Calculated properties

Calculations on the band of the O-H stretch of OH bonded to Si (the higher in wavenumber of 2 such; one mode per cell) at the reacting site after the step O-Hf(C5H5)(NMe2)2* → O-HfH(C5H5)(NMe2)* + MeN=CH2 (earlier: HfCp(NMe2)3 binds at O-H and loses NMe2 as HNMe2) on α-cristobalite SiO2(101) with 4.9 single silanols per nm² (1.6 nm² cell) with PBEsol (remark: such values missed their lab check in r2SCAN+rVV10; the product may have lower forms) yield a harmonic wavenumber of 3329 cm-1.
With PBEsol, we obtain for the band of the bend of SiH bonded to three Si (4 modes per cell) at the reacting site after the step Cl* + H* → HCl(g) (at two bonded surface atoms (Ge-Cl and Ge-H)) on Si(110) surface with all other sites capped by H (cell area 1.3 nm²) (remark: the product may have lower forms) a harmonic wavenumber (intensity-weighted mean) of 590 cm-1.